ωB97M-V//ωB97X-D3(BJ) predicts that gaseous Rh(NH2)3F3 (remark: spin-contaminated) has an energy of the quartet relative to the doublet of 10.3 kJ/mol.